Computed values

TiTeSe4O12 [P-1] by DFT-PBEsol (remark: doubtful: the cell and its end members may not have kept one structure) → energy of mixing from TeSe2O6 and TiSe2O6 in the P21/c structure 1.406 meV/atom